Simulation summary

r²SCAN run on Al2AgOCl5 in No. 61 finished: mean atoms-in-molecules (AIM) charge on Ag = 0.64 e, mean atoms-in-molecules (AIM) charge on Al = 2.50 e, mean atoms-in-molecules (AIM) charge on O = -1.73 e, mean atoms-in-molecules (AIM) charge on Cl = -0.78 e
r2SCAN+rVV10 run on C10H15As5Cu2FeI2 in P-1 finished: mean atoms-in-molecules (AIM) charge on Fe = 0.60 e, mean atoms-in-molecules (AIM) charge on Cu = 0.39 e, mean atoms-in-molecules (AIM) charge on C = -0.06 e, mean atoms-in-molecules (AIM) charge on As = -0.08 e, mean atoms-in-molecules (AIM) charge on H = 0.03 e, mean atoms-in-molecules (AIM) charge on I = -0.43 e
r²SCAN run on LiBa4CuO4(CO3)2 in I-42m finished: mean atoms-in-molecules (AIM) charge on Li = 0.92 e, mean atoms-in-molecules (AIM) charge on Ba = 1.59 e, mean atoms-in-molecules (AIM) charge on Cu = 1.15 e, mean atoms-in-molecules (AIM) charge on C = 2.33 e, mean atoms-in-molecules (AIM) charge on O = -1.31 e
r²SCAN run on InZr2ScB in No. 123 finished: mean atoms-in-molecules (AIM) charge on Sc = 1.50 e, mean atoms-in-molecules (AIM) charge on Zr = 1.34 e, mean atoms-in-molecules (AIM) charge on In = -1.79 e, mean atoms-in-molecules (AIM) charge on B = -2.40 e